Computed values

1. elementary step CH$_{3}$CH$_{2}$CHC* + * → CH$_{3}$CHCHC* + H* on Ni(111): harmonic transition-state theory on optB88-vdW//rev-vdW-DF2 (remark: the same calculation in rev-vdW-DF2 missed its lab check on barriers) log₁₀ of the forward rate constant k$_{f}$ (s⁻¹) at 200 °C 4.6, log₁₀ of the forward rate constant k$_{f}$ (s⁻¹) at 300 °C 6.0, log₁₀ of the forward rate constant k$_{f}$ (s⁻¹) at 400 °C 7.1, log10 of the reverse rate constant in s⁻¹ at 300 °C, per site at unit coverages 6.8